DFT results

yttrium manganite [No. 11] was studied in r²SCAN+U, where its largest atomic moment equals 3.31 μB, its magnetisation equals 0.00 T and its lead of parallel spins over the best other order equals -17 meV per magnetic atom. In the lab, YMnO3 (hexagonal YMnO3 type, P63cm) shows an ordered moment of 3.5 μB (for Mn, neutron diffraction). In the lab, YMnO3 (hexagonal, P63cm) shows a saturation moment per atom of 0.04 μB (in a saturating field, average per Mn over oxygen-deficient strained film on Al2O3 with coexisting ferromagnetic and antiferromagnetic regions, SQUID magnetometry).